{"compound": "Ti₃RhZn₂", "space_group": "P4mm", "system": "substitutional Cd on the Zn site (next to 1 Rh, 9 Ti and 4 Zn), site fraction 1/8", "method": "HSE06", "density of electronic states g(E) within roughly 0.4 eV on either side of the Fermi level [states/eV per atom]": 0.451}
{"compound": "Mn3Fe4Co", "space_group": "Pmm2", "method": "rev-vdW-DF2", "remark": "doubtful", "net spin moment [Bohr magnetons per atom]": 0.05}
{"compound": "Al₆C₃N₂", "space_group": "R-3m", "method": "TASK", "calculated energy separation between the highest filled and lowest empty states [eV]": 0.078}
{"compound": "Au₂ZnAt₄ (1 0 1) surface", "space_group": "I-42m", "system": "slab thickness = 17.1 Å", "method": "HSE06", "VBM depth below vacuum [eV]": 5.59}
{"compound": "IrCoNi2Al4", "space_group": "I4mm", "method": "r2SCAN", "a-axis lattice constant [Å]": 4.002, "lattice constant c [Å]": 12.14, "crystallographic density D_x [g/cm3]": 8.139, "average distance from each atom to its closest neighbor [Å]": 2.468, "minimum atomic pair distance r_min [Å]": 2.445}
{"compound": "PtSeTe (0 1 0) surface", "space_group": "P2₁/m", "system": "slab thickness = 9.8 Å", "method": "r2SCAN", "work function Φ [eV]": 5.03}
{"compound": "Ba₂Al₃GaSe₈", "space_group": "Pm", "method": "PET-MAD-S 1.6 (machine-learned potential)", "bulk modulus K [GPa]": 30}
{"compound": "CuSiO3", "space_group": "Pmma", "method": "SCAN+rVV10", "remark": "not the ground state", "highest spin magnetic moment among all atomic sites [μB]": 0.719}
{"compound": "FeSi2", "space_group": "P4/mmm", "system": "Co substituting for Fe, 12.5% Co", "method": "PBEsol+SOC", "remark": "doubtful", "net μ_spin per cell [μB]": 0.587}
{"compound": "CaAg2GeF8", "space_group": "Cmmm", "method": "MS-B86bl", "calculated band gap [eV]": 2.12}
{"compound": "VB₂", "system": "(10-11) slab, about 8 Å thick, with tantalum in place of the outermost vanadium", "method": "HSE06", "density of electronic states g(E) within roughly 0.2 eV on either side of the Fermi level [states/eV per atom]": 0.219}
{"compound": "Ir₂Co (0 0 1) surface", "space_group": "C2/m", "system": "slab thickness = 12.0 Å", "method": "PBEsol", "density of electronic states g(E) within roughly 0.2 eV on either side of the Fermi level [states/eV per atom]": 1.349, "spin polarization around the Fermi energy [%]": -2.98, "highest spin magnetic moment among all atomic sites [μB]": 1.549}
{"compound": "Co₄NiCu", "space_group": "P3m1", "method": "SOGGA", "net spin moment [Bohr magnetons per atom]": 1.18}
{"compound": "Li₃MoO₃F₃", "space_group": "R3", "method": "PBEsol", "V/N [Å³ per atom]": 10.2}
{"compound": "HfTi₂MoN₄ (11-20) surface", "space_group": "P-3m1", "system": "slab thickness = 5.9 Å", "method": "r2SCAN", "average distance from each atom to its closest neighbor [Å]": 1.997, "z_max − z_min of the slab's atomic positions [Å]": 4.743}
{"compound": "SiTe₂", "system": "substitutional Al on the Si site in a sheet, site fraction 1/8", "method": "PBEsol", "ΔE_sub [eV]": -0.45}
{"compound": "O3-NaTiS₂", "space_group": "R-3m", "system": "neutral H interstitial, simulation box of 28 atoms", "method": "PBEsol", "density of electronic states g(E) within roughly 0.4 eV on either side of the Fermi level [states/eV per atom]": 0.486}
{"compound": "LiLa₂FeO₆", "space_group": "R-3", "system": "substitutional Cd on the Fe site, site fraction 1/4", "method": "r2SCAN+rVV10", "remark": "not the ground state", "net μ_spin per cell [μB]": 10, "highest spin magnetic moment among all atomic sites [μB]": 2.452}
{"compound": "MgCu₂SiS₄", "space_group": "Pmn2₁", "system": "substitutional Ag on the Cu site, site fraction 1/8", "method": "r2SCAN", "a-axis lattice constant [Å]": 7.563, "b lattice parameter [Å]": 6.463, "lattice constant c [Å]": 6.214, "average distance from the dopant site to its 4 nearest neighbors [Å]": 2.501, "atomic volume change ΔΩ/Ω_0 [%]": 1.884}
{"compound": "LaCoC", "space_group": "P2₁/c", "method": "PET-OMat-S (machine-learned potential)", "heat of formation [eV per atom]": -0.26}
{"compound": "CaPtPdGa₂", "space_group": "I-4m2", "method": "r2SCAN", "a-axis lattice constant [Å]": 4.188, "lattice constant c [Å]": 10.61}
{"compound": "Ca₆O₅F", "space_group": "C2/m", "system": "substitutional S on the O site (site 3 of 3), site fraction 1/15", "method": "BEEF-vdW", "density of electronic states g(E) within roughly 0.4 eV on either side of the Fermi level [states/eV per atom]": 0.210}
{"compound": "YNi₂Ge (10-10) surface", "space_group": "P6₃/mmc", "system": "slab thickness = 10.5 Å", "method": "PBEsol", "density of electronic states g(E) within roughly 0.2 eV on either side of the Fermi level [states/eV per atom]": 0.671}
{"compound": "SbP", "space_group": "P-1", "system": "neutral O interstitial, Sb-rich limit, 36-atom supercell", "method": "rVV10", "formation energy [eV]": -1.50}